Computed values

We ran r2SCAN on HfMn12 in C2 and found that its electronic DOS at the Fermi energy is 0.53 per eV per atom.

We ran r2SCAN+rVV10 on Y8Sb4AsSe3 in R-3m and found that its electronic DOS at the Fermi energy is 0.33 per eV per atom.

When Sc₅ZnSn₃ in P6₃/mcm is calculated with r2SCAN, the electronic DOS at the Fermi energy is 0.72 per eV per atom.

When TiV₆Cr₂ in C2/m is calculated with r2SCAN, the electronic DOS at the Fermi energy is 1.23 per eV per atom.

When Y₂CuSi₃ in Fmmm is calculated with r2SCAN, the electronic DOS at the Fermi energy is 0.26 per eV per atom.

We ran r2SCAN on SrCoGe3 in Cmmm and found that its electronic DOS at the Fermi energy is 0.47 per eV per atom.

We ran r2SCAN on La2CoIr3P4 in P-4m2 and found that its electronic DOS at the Fermi energy is 0.43 per eV per atom.

When Ca₂CuIn₃ in Pmm2 is calculated with r2SCAN, the electronic DOS at the Fermi energy is 0.33 per eV per atom.

When Ti₄Ru₃Pd in Pmmm is calculated with r2SCAN, the electronic DOS at the Fermi energy is 0.77 per eV per atom.

We ran r2SCAN on IrGeAs in P21/c and found that its electronic DOS at the Fermi energy is 0.030 per eV per atom.

We ran r2SCAN on HfZrTiNi₃PdAs₄ in Pm and found that its electronic DOS at the Fermi energy is 0.19 per eV per atom.

We ran r2SCAN on La2Ni2Ge in Immm and found that its electronic DOS at the Fermi energy is 0.35 per eV per atom.

We ran r2SCAN on Y₂Sc₃ in I4/mmm and found that its electronic DOS at the Fermi energy is 0.89 per eV per atom.

We ran r2SCAN on La₂NiPdN in P4/mmm and found that its electronic DOS at the Fermi energy is 0.63 per eV per atom.

When Ti₅Mo in P4/mmm is calculated with r2SCAN, the electronic DOS at the Fermi energy is 1.51 per eV per atom.

When TiVAs₂ in P3̄m1 is calculated with r2SCAN, the electronic DOS at the Fermi energy is 0.53 per eV per atom.